Simulation summary

| Crystal | Space group | Case | Functional | Formation energy [eV/atom] |
|---|---|---|---|---|
| Cu1 Li1 Mn2 O10 | P1, triclinic | - | GGA-PBE | -1.09 |
| Cs7Th6Br6Cl25 | R-3 | - | r2SCAN+rVV10 | -2.44 |
| magnesium nickel hydride (Mg2NiH4) | Fd-3m, cubic | ISPIN = 1 | r²SCAN | 0.06 |
| cesium lead bromide (CsPbBr3) | P-1, triclinic | - | r2SCAN+rVV10 | -1.45 |
| Cs1 In1 S6 Sn2 | P-31m, trigonal | - | r2SCAN+rVV10 | -0.82 |
| F6 In1 Sc1 | R-3, rhombohedral | - | r2SCAN+U | -3.54 |
| Cu1 Fe1 Na2 O4 | R-3m, rhombohedral | - | r2SCAN+U | -1.49 |
| O8 Pt3 V1 | P2/m, monoclinic | - | r²SCAN | -1.14 |